First-principles data

[PBEsol] Ti5Co6Zn [Immm]: bulk modulus = 181 GPa
[PBEsol] LuBiO3 [R3c]: volume = 14.9 Å³ per atom
[r2SCAN+rVV10] NiTa2O6 [P42/mnm], Ge substituting for Ni, 1 in 4: substitution energy = 1.47 eV
[HSE06] ordered Cd0.5Zn0.5O [R3m], N_O defect (next to 3 Cd and 1 Zn), 1/16 substitution (remark: doubtful: the run may have ended in a false, metastable or unconverged electronic or spin state): substitution energy = 5.12 eV
[PBEsol] B2 GdAl(110) slab, slab thickness = 5.1 Å: mean distance to the nearest neighbour = 3.088 Å, distance between the film's outermost nuclei = 3.114 Å, shortest distance between two atoms = 3.088 Å
[PBEsol] Zr2CoZn [P4/mmm]: lattice constant a = 3.216 Å, lattice constant c = 6.469 Å
[AM05] Sc2RuCo(110) slab [Fm-3m], slab thickness = 4.4 Å (remark: doubtful: it includes the strain energy of another functional's geometry): surface energy = 2.05 J/m²
[LAK] ordered YMo0.5W0.5As3 [Pm] (remark: doubtful: it includes the strain energy of another functional's geometry): energy of formation = -0.26 eV per atom
[SevenNet-0 (machine-learned potential)] RhCo [P-3m1]: energy of formation = 0.07 eV per atom
[HSE06] ordered Sc0.5In0.375Al0.125N [Pm], Al_In^× defect (site 2 of 3), 32 atoms/cell: theoretical widest gap near the Fermi level = 2.187 eV, theoretical gap between filled and empty levels = 2.187 eV
[r2SCAN+rVV10] MnAt2 [C2/m], Mn_At^× defect, supercell of 36 atoms, under manganese-rich conditions: defect formation energy = 3.28 eV
[PBEsol] ordered K0.75Na0.25H [Pm-3m]: volume = 20.0 Å³ per atom